Computed values

Zr$_2$FeZn (space group P4/mmm) by SevenNet-l3i5 (machine-learned potential) (remark: doubtful: it relaxed to a cell whose proportions differ from the given one's by over 8%) -> E$_f$ -0.30 eV/atom
NbMoSe4 (space group R3m), 1 + 1 superlattice by DFT-LDA (remark: doubtful: it includes the strain energy of another functional's geometry) -> E$_f$ -0.79 eV/atom